Calculated properties

Crystal  Case  Functional  Remark  Result
amorphous InGaZnO4 (cooled at 270 K/ps)  O atom (bonded to 2 In and 1 Ga; 2.49 Å from the defect) at an O vacancy (charge +2; the missing O was bonded to 2 In and 2 Zn; nearest metals In at 2.2 Å, In at 2.4 Å, Zn at 2.7 Å, Zn at 2.9 Å and Zn at 3.1 Å)  DFT-r2SCAN  such values missed their lab check; a learned potential made the glass  ¹⁷O quadrupole coupling constant (C_Q) 4.43 MHz; asymmetry parameter η of the electric field gradient tensor 0.66
amorphous indium gallium zinc oxide with an atomic ratio of In:Ga:Zn = 5:1:6  O atom (bonded to 3 In and 1 Zn; 3.88 Å from the defect) at interstitial H (charge -1; as H on metal; nearest metals In at 1.9 Å, Zn at 1.9 Å, Zn at 2.4 Å, In at 2.5 Å and Ga at 3.2 Å)  DFT-r2SCAN  such values missed their lab check; a learned potential made the glass; usually not the lowest form at this charge  ¹⁷O quadrupole coupling constant (C_Q) -1.73 MHz; asymmetry parameter η of the electric field gradient tensor 0.81
am-Ga₂O₃  O atom (bonded to 3 Ga; 3.37 Å from the defect) at an O vacancy holding one H (charge +1; as H on metal; the missing O was bonded to 3 Ga; nearest metals Ga at 1.8 Å, Ga at 2.0 Å, Ga at 2.3 Å, Ga at 3.1 Å and Ga at 3.2 Å)  LAK on r2SCAN geometries  such values missed their lab check; a learned potential made the glass  ¹⁷O quadrupole coupling constant (C_Q) 5.87 MHz
amorphous In-Ga-Zn oxide (In:Ga:Zn = 10:1:1)  O atom (bonded to 2 In and 1 Zn at 1.92 to 2.11 Å), defect-free, quenched sample 3  DFT-r2SCAN  such values missed their lab check; a learned potential made the glass  ¹⁷O quadrupole coupling constant (C_Q) 5.61 MHz; asymmetry parameter η of the electric field gradient tensor 0.16
amorphous indium gallium zinc oxide with an atomic ratio of In:Ga:Zn = 2:1:2  O atom (bonded to 1 In and 2 Zn at 1.90 to 2.06 Å), defect-free, melt-quenched sample 4  DFT-r2SCAN  such values missed their lab check; a learned potential made the glass  ¹⁷O quadrupole coupling constant (C_Q) 3.91 MHz; asymmetry parameter η of the electric field gradient tensor 0.69
amorphous In-Ga-Zn oxide (In:Ga:Zn = 3:1:1)  O atom (bonded to 2 In and 1 Ga; 2.85 Å from the defect) at interstitial H (charge +1; as a hydroxyl; nearest metals In at 2.5 Å, Zn at 2.6 Å, In at 2.8 Å, In at 2.8 Å and Zn at 2.8 Å)  HSE06 on r2SCAN geometries  such values missed their lab check; a learned potential made the glass; includes a lasting rearrangement of the glass  ¹⁷O quadrupole coupling constant (C_Q) 2.77 MHz
amorphous In-Zn-O with In:Zn = 1:1  O atom (bonded to 3 In and 1 Zn; 3.77 Å from the defect) at an O vacancy holding one H (charge -1; as H on metal; the missing O was bonded to 4 In; nearest metals In at 1.9 Å, In at 2.1 Å, In at 2.3 Å, In at 2.6 Å and Zn at 3.1 Å)  LAK on r2SCAN geometries  such values missed their lab check; a learned potential made the glass; it may ionize in a larger cell; metals trap two of the electrons, and in HSE06 such forms are almost never as stable as charge +1; the sign means little, as η is near 1  ¹⁷O quadrupole coupling constant (C_Q) 1.86 MHz
amorphous indium gallium zinc oxide with an atomic ratio of In:Ga:Zn = 4:2:3  O atom (bonded to 1 In, 1 Ga and 1 Zn; 3.34 Å from the defect) (the higher in coupling of 2 such) at an O vacancy holding one H (charge -1; as H on metal; the missing O was bonded to 2 In and 2 Zn; nearest metals In at 2.1 Å, Zn at 2.2 Å, Zn at 2.3 Å, In at 2.4 Å and In at 2.8 Å)  HSE06 on r2SCAN geometries  such values missed their lab check; a learned potential made the glass; it may ionize in a larger cell; metals trap two of the electrons, and in HSE06 such forms are almost never as stable as charge +1  ¹⁷O quadrupole coupling constant (C_Q) 5.59 MHz
amorphous indium gallium zinc oxide with an atomic ratio of In:Ga:Zn = 2:1:1  O atom (neighbours Ga at 1.82 Å (which has 4 O), Zn at 1.94 Å (3 O), Zn at 1.95 Å (5 O); 2.73 Å from the defect) at interstitial H (charge -1; as H on metal; nearest metals Zn at 1.6 Å, Ga at 1.8 Å, In at 3.0 Å, In at 3.2 Å and Zn at 3.3 Å)  HSE06 on r2SCAN geometries  such values missed their lab check; a learned potential made the glass; usually not the lowest form at this charge  ¹⁷O quadrupole coupling constant (C_Q) 5.65 MHz; asymmetry parameter η of the electric field gradient tensor 0.15
amorphous indium gallium zinc oxide with an atomic ratio of In:Ga:Zn = 1:1:2  O atom (bonded to 1 In, 1 Ga and 1 Zn; 3.27 Å from the defect) at interstitial H (charge -1; as a hydroxyl; nearest metals Zn at 2.3 Å, In at 2.5 Å, In at 2.8 Å, Zn at 2.8 Å and Ga at 3.1 Å)  DFT-r2SCAN  such values missed their lab check; a learned potential made the glass; it may ionize in a larger cell; metals trap two of the electrons, and in HSE06 such forms are almost never as stable as charge +1; includes a lasting rearrangement of the glass  ¹⁷O quadrupole coupling constant (C_Q) -2.91 MHz; asymmetry parameter η of the electric field gradient tensor 0.72
amorphous In-Ga-O with In:Ga = 1:1  O atom (bonded to 2 In and 1 Ga; 3.50 Å from the defect) at an O vacancy (charge 0; the missing O was bonded to 1 In and 2 Ga; nearest metals Ga at 1.6 Å, In at 2.2 Å, Ga at 3.1 Å, Ga at 3.7 Å and In at 3.8 Å)  HSE06 on r2SCAN geometries  such values missed their lab check; a learned potential made the glass  ¹⁷O quadrupole coupling constant (C_Q) 5.54 MHz
amorphous In-Zn-O with In:Zn = 5:1  O atom (bonded to 3 In and 1 Zn at 2.07 to 2.28 Å), defect-free, melt-quenched sample 2  r2SCAN with semicore states  such values missed their lab check; a learned potential made the glass  ¹⁷O quadrupole coupling constant (C_Q) 3.41 MHz